Formula & Case & Functional & Remark & Energy of the transition state less that on the clean surface, both relative to the gas [eV] \\
\hline
the reaction Ru(C2H5)Cp(CO)2* + H* → Ru(C2H5)(CO)2* + CpH* on Ru(0001) precovered with 7.5 H per nm² & 1.59 nm² cell & RPBE//rev-vdW-DF2 & a lower path, on which other bonds change too, may exist; DFT didn't follow the whole path; the clean surface's cell may differ in width; the clean surface's value is doubtful & 0.76 \\
reaction MoH2Cp2* → MoH2(cyclo[CCHCHCHCH])(Cp)* + H* on Mo(110) precovered with 4.6 NH per nm² & surface cell area 1.75 nm² & RPBE//rev-vdW-DF2 & the clean surface's value is doubtful & 1.01 \\